{"formula": "tetragonal copper zirconium sulfide (Cu4ZrS4)", "sg": "No. 121", "case": "+1.6% biaxial strain in the (110) plane", "xc": "DFT-LDA", "total energy per atom referenced to zero strain [meV per atom]": 4.246, "average in-plane stress (tensile positive) [GPa]": 2.598}